First-principles data

HfB2 (P6/mmm), Nb migration by the interstitial mechanism by r²SCAN → magnetic moment of the niobium atom in the minimum-energy configuration 0 μB, relaxation volume in the lowest-energy state 33.1 Å3, shortest Nb-B distance in the lowest-energy state 1.99 Å, shortest Nb-Hf distance in the lowest-energy state 2.48 Å
MoSi2 (I4/mmm), added Nb atom, having taken the site of one Mo, which it pushed off by r²SCAN → local magnetic moment on Nb 0 μB, trace of the relaxation volume tensor 30.6 Å3, minimum Nb-Si distance 2.49 Å, minimum Nb-Mo distance 3.22 Å